Calculated properties

Task: estimate the r²SCAN result for a Zn atom (neighbours O at 1.92, 1.92 and 2.05 Å; H at 1.63 Å; nearest metal Zn at 2.60 Å; 1.63 Å from the defect) at an O vacancy with one H 3.9 Å away (charge -1; as H on metal; the missing O was bonded to 4 Zn; the metals nearest to the vacant site are Zn at 1.6 Å, Zn at 1.8 Å, Zn at 1.9 Å, Zn at 2.1 Å and Zn at 2.9 Å) in amorphous gallium zinc oxide with an atomic Ga:Zn ratio of 1:2 (remark: such values missed their lab check; a learned potential made the glass; it may ionize in a larger cell; metals trap two of the electrons, and in HSE06 such forms are almost never as stable as charge +1).
Answer: zinc-67 quadrupolar coupling C_Q 31.9 MHz and quadrupolar asymmetry parameter η_Q 0.39

Q: What does r2SCAN+rVV10 give for the band of the bend of OH bonded to Si (mixed with the motion of the slab's own bonds; Si-O stretch of OH bonded to Si; the lower in wavenumber of 2 such; one mode per cell) at the reacting site after the step Mg-O-H* + HfCl4 → Mg-O-HfCl3* + HCl (earlier: MgCp2 binds at O-H and loses Cp as CpH, then H2O replaces the grafted group's Cp with OH, releasing CpH) on SiO₂(101) (α-cristobalite, 4.9 single silanols/nm²) (simulation cell of 1.6 nm²) (remark: such values missed their lab check in r2SCAN+rVV10; the product may have lower forms; less sure, as it couples to atoms that were held)?
A: The harmonic vibrational frequency is 862 cm⁻¹.

Q: What does rev-vdW-DF2 give for Ti(N(CH3)2)2Cl2 adsorbed on Si-terminated C54-TiSi2(111) precovered with 3.7 N(CH3)2 per nm² (A = 1.36 nm²) (remark: this method missed its lab check on clean surfaces)?
A: The adsorption energy E_ads (negative = bound) is -0.48 eV.

Q: What does HSE give for the Rh_Si defect in 3C-SiC (total magnetization (μB): 0 for q = +1, 1 for q = 0) (remark: such energies were too low in their lab check)?
A: The E_em for electron capture at q = +1 (vertical, if radiative) is 0.23 eV, the vertical photoionization energy for electron emission from charge state 0 is 0.85 eV, the E_em^vert (h⁺ capture, initial q = 0) is 1.37 eV and the vertical optical ionization energy, hole to the valence band, initial charge state +1 is 1.99 eV.